At the DFT (PBE) level, ordered Na₀.₅Li₀.₅MnO₂ [Pmm2] shows a net magnetic moment of 1.00 μB/atom.
At the DFT-LDA level, RhCoPt₂ [C2/m] shows a net magnetic moment of 0.64 μB/atom.
According to DFT (r2SCAN), NbWTiVO₈ [Cm] has a net magnetic moment of 0.13 μB/atom.
At the DFT (PBE) level, Cr₂CoB [I-4] shows a net magnetic moment of 0.00 μB/atom.